crystal, symmetry, system, theory, result
PuOF, #129, -, PBEsol+U, net spin moment 1.67 μB/atom
Ba2CdAs2, #72, -, DFT-r2SCAN, m_h* (harmonic average over directions) 0.431 m0
Ag3Rh3Ir6Al4, Cm, -, MACE-MPA-0 (machine-learned potential), volume 14.8 A^3/atom
HfNbF6, Fm-3m, +0.5% biaxial strain in the (111) plane, CHGNet 0.3.0 (machine-learned potential), volume 19.1 A^3/atom